{"formula": "the reaction Mo(cyclo[CCHCHCHCH])(CO)2(NO)* → Mo(CO)2(NO)* + cyclo[CCHCHCHCH]* on Mo(111)", "xc": "r²SCAN+rVV10//rev-vdW-DF2", "remark": "this method puts whole depositions too far uphill", "ΔrE for separately adsorbed species [eV]": -0.75}
{"formula": "gas-phase reaction AlMe2(OAc) → AlMe2 + OAc", "xc": "a collision-limit estimate on ωB97M-V//PBE0-D3(BJ)", "remark": "not checked against measurements", "upper-limit estimate of log10(k∞ / s⁻¹) at T = 200 °C": -46.4, "upper-limit estimate of log10(k∞ / s⁻¹) at T = 300 °C": -34.9, "upper-limit estimate of log10(k∞ / s⁻¹) at T = 400 °C": -26.8}
{"formula": "gas-phase ion-pair formation e⁻ + As(OEt)2 → As(OEt)⁻ + OEt⁺ (rearranged) + e⁻", "xc": "ωB97M-V//ωB97X-D3(BJ)", "remark": "not checked against measurements", "thermochemical onset at 0 K [eV]": 8.37}
{"formula": "[Co(H2O)6]²⁺ + C2H2N3⁻ = [Co(C2H2N3)(H2O)5]⁺ + H2O (aqueous)", "case": "ligand, in any protonation state: 1,2,3-triazole", "xc": "PBE0-D3(BJ)/SMD//B3LYP-D4 with no outer waters", "remark": "the same calculation in ωB97M-V/SMD missed its lab check; the method's mean absolute error on like measurements is 8.8 log units", "log10 of the complex formation constant at 25 °C": 10.1}
{"formula": "chlorine adatom on silicon-precovered rhodium (211) (23.4 × 10¹⁴ Si atoms/cm²)", "case": "1.07 nm² cell", "xc": "RPBE//rev-vdW-DF2", "remark": "the same calculation in rev-vdW-DF2 missed its lab check on clean surfaces; the surface itself rearranges; the layer rearranges into a lower form than its reference; an adsorbed state may be short-lived; the layer has a lower arrangement that the search missed", "surface binding energy of the adsorbate, Eb (negative if bound) [eV]": -2.97, "weakening of adsorption relative to the clean surface (positive if weaker) [eV]": 0.43}
{"formula": "a free-standing (011) film of 8 cation layers cut from monoclinic (P21/c) ZrO2", "case": "with 1 × (O replaced by NH) on each face per 38 Å² cell", "xc": "one-shot HSE06 on r²SCAN+rVV10 orbitals and geometries", "remark": "not checked against measurements; sensitive to the arrangement of H; the k-mesh can miss a band edge", "mean IE of the two faces [eV]": 6.70, "mean electron affinity of the two faces [eV]": 1.69, "calculated band gap Eg (counting any surface states) [eV]": 5.0}
{"formula": "gas-phase dissociation InMe(NEt2) → InMe + NEt2", "xc": "PBE0-D3(BJ)//ωB97X-D3(BJ)", "remark": "not checked against measurements", "dissociation energy at 0 K [eV]": 1.01}
{"formula": "bilayer SnSe2 in the antiparallel AbC CbA configuration", "case": "at +2% biaxial strain, sites lettered from the bottom, anions in capitals", "xc": "optB86b-vdW", "remark": "not checked against measurements; sensitive to the choice of valence shells", "total energy relative to the AbC AcB stacking [meV per unit cell]": 124.96, "interlayer distance between facing atomic planes [angstrom]": 3.814}
{"formula": "aluminum silicate model compound Si(OH)3-OAl(OH)2(H2O) undergoing Si–O rupture through acidic hydrolysis with H3O⁺ in aqueous medium", "case": "3 further explicit waters, etchant at 1 mol/L, associative path", "xc": "ωB97M-V/SMD//B3LYP-D4", "remark": "this method missed its lab check; the metal has fewer neighbors than in many solids, so may react far more easily than its film; the metal may hold too few waters; forms with a further bridge, which can be much lower, were left out", "gas-phase ΔEel part of the activation Gibbs energy at 25 °C [kJ/mol]": 95.9, "continuum solvation correction ΔΔG_solv to the free-energy barrier at 25 °C [kJ/mol]": -19.4, "ZPE contribution to ΔG‡ at 25 °C [kJ/mol]": -5.8, "thermal enthalpy component of the free energy barrier at 25 °C [kJ/mol]": -4.5, "−TΔS contribution to ΔG‡ at 25 °C [kJ/mol]": 10.4}
{"formula": "bare non-crystalline InGaZnO4", "case": "surface In atom (bonded to 4 O, and to Cl of the adsorbate; 1.2 Å below the adsorbate-free surface's top heavy atom) beside intact adsorbed HfCl4, coverage 0.86 per nm²", "xc": "r²SCAN ΔSCF on r²SCAN+rVV10 geometries", "remark": "its lab check passed, but had no case like this; one small patch, and a learned potential made the glass", "ΔEB(In 3d5/2) relative to the substrate line [eV]": 0.30, "initial-state In 3d5/2 chemical shift referenced to the substrate signal [eV]": 0.23, "final-state term of ΔEB(In 3d5/2) relative to the substrate peak [eV]": 0.07}
{"formula": "gas-phase dissociative electron attachment e⁻ + MoCl5(NHMe) → MoCl4(NHMe) + Cl⁻", "xc": "ωB97M-V//ωB97X-D3(BJ)", "remark": "not checked against measurements; far from the other functionals", "thermochemical onset at 0 K [eV]": -2.59}
{"formula": "chlorine-modified Y2O3(111) (bixbyite, bare starting surface, 3.1 substitutions/nm², each replacing one O with 2 Cl)", "case": "removal of one surface atom as YCl3(g), 1.94 nm² cell", "xc": "r²SCAN+rVV10", "remark": "not checked against measurements; a rebuilt layer, which a real surface needn't reach; an upper bound", "removal energy at the easiest site found, with any ligands taken from the surface [eV]": 7.52}
{"formula": "gaseous Rh(chd)", "case": "name: (1,3-cyclohexadiene)rhodium", "xc": "r²SCAN-D4//ωB97X-D3(BJ)", "remark": "not checked against measurements", "vertical ionisation energy (VIE) [eV]": 5.89, "adiabatic ionization energy [eV]": 5.73, "EA_v [eV]": 0.54, "EA_ad [eV]": 0.62, "anion VDE [eV]": 0.62}
{"formula": "OH-covered wurtzite ZnO(0001) with 5.6 bridging OH groups per nm²", "case": "reaction O-H* + HfCl4 → O-HfCl3* + HCl (first ligand exchange), 1.08 nm² cell", "xc": "rev-vdW-DF2//r²SCAN+rVV10", "remark": "not checked against measurements; the polar slab has an unscreened field", "reaction energy from separated reactants to separated products [eV]": -1.72, "best-site reaction energy including product desorption, from separated reactants to separated products (best of the sites found) [eV]": -2.16}
{"formula": "amorphous mixed oxide of indium, gallium and zinc in the atomic proportions 2:1:2", "case": "Zn atom (bonded to 4 O; 3.49 Å from the defect) at an O vacancy holding two H (charge +2; as one H on metal and a hydroxyl; the missing O was bonded to 1 In, 1 Ga and 2 Zn; nearest metals Zn at 1.8 Å, Zn at 2.0 Å, Ga at 2.2 Å, In at 2.9 Å and Zn at 3.3 Å)", "xc": "LAK on r²SCAN geometries", "remark": "such values missed their lab check; a learned potential made the glass; the sign means little, as η is near 1", "⁶⁷Zn quadrupole coupling C_Q (eQV_zz/h) [MHz]": -27.6}
{"formula": "diamond cubic silicon", "case": "Sn–vacancy pair, charge -1, spin 1/2, about C2h symmetry, nucleus: Si with 3 Si at 2.34 to 2.40 Å and 1 Sn at 2.81 Å, 3.8 Å from the atom with the most spin, mean of 2 alike", "xc": "hybrid DFT (HSE06)", "remark": "sensitive to the k-mesh; rough, as it's sensitive to the k-mesh; the isotropic part lacks core polarization", "²⁹Si principal hyperfine coupling constant (smallest in magnitude) [MHz]": 59.8, "²⁹Si principal hyperfine coupling constant (intermediate in magnitude) [MHz]": 60.2, "largest-magnitude principal value of the ²⁹Si hyperfine tensor [MHz]": 74.3}
{"formula": "aqueous cleavage of the B-N bond of B(OH)2-NHB(NH2)2 (a cluster model of boron nitride) by HF2⁻", "case": "3 further explicit waters, etchant at 1 mol/L, associative path", "xc": "r²SCAN-D4/SMD//B3LYP-D4", "remark": "this method missed its lab check", "Gibbs free energy of the reactant complex relative to the separated reactants at 25 °C [kJ/mol]": 16.3, "relative Gibbs energy of TS1 (B-F formation, 25 °C, separated reactants taken as zero) [kJ/mol]": 51.4, "Gibbs energy change from the separated reactants to the first intermediate (adduct) at 25 °C [kJ/mol]": 25.5, "ΔG(TS2, 2 H transfers) vs. separated reactants at 25 °C [kJ/mol]": 41.4, "Gibbs energy ΔG of the 2nd intermediate (addition complex) relative to the infinitely separated reactants at 25 °C [kJ/mol]": 0.3, "ΔG(separated reactants → B-N cleavage TS3) at 25 °C [kJ/mol]": 18.8}
{"formula": "H-elimination step cyclo[C(CHC)CHCCHCHCH]* → cyclo[C(CHC)CCCHCHCH]* + H* on an Ru(10-11) slab", "xc": "harmonic transition-state theory on optB88-vdW//rev-vdW-DF2", "remark": "the same calculation in rev-vdW-DF2 missed its lab check on barriers", "log₁₀ of the forward rate constant kf (s⁻¹) at 200 °C": 7.3, "log₁₀ of the forward rate constant kf (s⁻¹) at 300 °C": 8.4, "log₁₀ of the forward rate constant kf (s⁻¹) at 400 °C": 9.1, "300 °C reverse rate constant per site at unit coverages, log10(k/s⁻¹)": 6.0}
{"formula": "the Mo vacancy on Si-terminated A15 Mo3Si(111)", "case": "ideal cut, lowest-energy termination", "xc": "RPBE", "remark": "the same calculation in r2SCAN missed its lab check on pure metals' adatoms; this ideal face wouldn't be stable in equilibrium", "energy barrier to migration [eV]": 2.30, "diffusion activation energy including the defect formation energy, for the stoichiometric crystal at 300 °C [eV]": 2.52}
{"formula": "the gas-phase dissociation Ga(OH)3⁻ → Ga(OH)2⁻ + OH", "xc": "ωB97M-V//ωB97X-D3(BJ)", "remark": "not checked against measurements", "ΔE_diss(0 K) [eV]": 2.76}
{"formula": "Cl-terminated Si(001)-(2×1)", "case": "reaction Sn (second layer) + Si (top layer) → Sn (top layer) + Si (second layer) (direct exchange between the top two layers; the two bonded atoms swap places directly, with no adatom or vacancy to help), 2.36 nm² cell", "xc": "rev-vdW-DF2//r²SCAN+rVV10", "remark": "not checked against measurements", "forward activation energy [eV]": 2.64, "reverse activation barrier Ea(rev) [eV]": 2.65}
{"formula": "scission by aqueous H2PO4⁻ of the Ti–N bond in a Ti(OH)3-NHTi(OH)3 cluster modeling the oxidized surface of titanium nitride", "case": "3 further explicit waters, etchant at 1 mol/L, a path on which the metal first binds the new group", "xc": "r²SCAN-D4/SMD//B3LYP-D4", "remark": "this method missed its lab check; the change with temperature is unreliable; the metal has fewer neighbors than in many solids, so may react far more easily than its film; the metal may hold too few waters; ωB97M-V's barriers on metals are below measured ones; forms with a further bridge, which can be much lower, were left out", "common logarithm of the transition-state theory (TST) rate per bond per second in 1 molar etchant at 80 °C": 9.7, "common logarithm of the transition-state theory (TST) rate per bond per second in 1 molar etchant at 160 °C": 10.5}
{"formula": "B1 magnesium oxide", "case": "Hf dopant on a Mg site, charge +2, no free-carrier scattering", "xc": "PBEsol (partly with r²SCAN force constants) + T-matrix and Boltzmann transport", "remark": "the same calculation in r2SCAN missed its lab check on dopants that give free carriers; the defect's scattering is probably a little low", "lattice thermal conductivity at 300 K for a defect concentration of 1 × 10¹⁷ cm⁻³ [W/mK]": 54.2, "300 K lattice thermal conductivity at a defect density of 1E18 cm-3 [W/mK]": 53.8, "300 K lattice thermal conductivity at a defect density of 1E19 cm-3 [W/mK]": 50.6, "phonon thermal conductivity at 300 K and a defect density of 1 × 10²⁰ cm⁻³ [W/mK]": 35.5, "κL at 300 K with 1 × 10²¹ defects/cm³ [W/mK]": 12.9}
{"formula": "a regular Al-O bond near the interface of Al2O3 on Al0.25Ga0.75N(0001)", "case": "1.6 Å into the amorphous Al2O3 from interface 1, the Ga face, (0001), of Al0.25Ga0.75N against Al2O3, total charge 0, reaction: Al-O + H2 → Al-H + H-O", "xc": "hybrid DFT (HSE06)", "remark": "one path at one site in one model; not checked against measurements", "energy of the reaction-path starting point relative to the neutral site and H2 at infinite separation [eV]": 1.79, "apparent reaction barrier measured from the isolated neutral site and gaseous H2 [eV]": 2.13, "energy of the reaction-path end point relative to the neutral site and H2 at infinite separation [eV]": 2.08}